Computed values

rhombohedral MgBe5N4 [R3m] | r2SCAN | calculated energy band gap 3.01 eV
tetragonal Mn3AlAs3 [I-4m2] | r2SCAN+rVV10 | enthalpy of formation -0.36 eV/atom
CrRh3O6 [Pbca] | r2SCAN+U | enthalpy of formation -1.33 eV/atom
tetragonal SrCr3Ga5 [P4/nmm] | r2SCAN | V/N 17.7 Å3/atom
cubic Os2TaIn [Fm-3m] | r2SCAN | shear modulus of elasticity 136 GPa | modulus of elasticity in tension 349 GPa
tetragonal TaMn [P4/nmm], (112) facet | r2SCAN | surface energy γ 2.59 J/m²
tetragonal Bi3O2SeSCl [I4mm] | r2SCAN+rVV10 | crystallographic density Dx 7.78 g/cm3 | energy relative to competing phases 16 meV per atom | E_coh per atom 3.59 eV/atom
orthorhombic SrGePN3 [Cmc21] | r2SCAN+rVV10 | crystallographic density Dx 4.32 g/cm3 | energy relative to competing phases 98 meV per atom | E_coh per atom 4.83 eV/atom | total DOS at the Fermi energy 0.02 per eV per atom
rhombohedral NaCa2CuS3 [R3m] | r2SCAN | crystallographic density Dx 2.87 g/cm3 | energy relative to competing phases 75 meV per atom | E_coh per atom 4.25 eV/atom
monoclinic Sc2SnGe [C2/m] | r2SCAN | net spin moment 0.00 Bohr magnetons per atom
tetragonal V3Fe5Zn2 [P4/mmm] | r2SCAN | V/N 12.8 Å3/atom
monoclinic Rh2Si3Bi [P21/m] | r2SCAN | V/N 17.4 Å3/atom
orthorhombic GeRuO3 [Cmc21] | r2SCAN | V/N 10.1 Å3/atom
orthorhombic Ti4N [Cmmm], (110) facet | r2SCAN | work function Φ 3.88 eV
orthorhombic LaGaWO6 [Pna21] | r2SCAN | V/N 12.3 Å3/atom
Pt8ReO4(PO4)(SO4)6 [P-4] | r2SCAN | crystallographic density Dx 6.16 g/cm3 | energy relative to competing phases 37 meV per atom | E_coh per atom 4.50 eV/atom